Computed values

| Compound | Space group | Case | Functional | Nearest-neighbor distance averaged over all atoms [Å] | Slab thickness between the outermost nuclei [Å] | Smallest interatomic separation [Å] |
|---|---|---|---|---|---|---|
| AgAuAl2O4 | P-6m2, hexagonal | (11-20) face, film thickness 7.2 Å | DFT (r2SCAN) | 1.890 | 6.011 | 1.764 |
| Ti8Ta | I4/mmm, tetragonal | (110) face, film thickness 12.2 Å | DFT (r2SCAN) | 2.823 | 10.06 | 2.776 |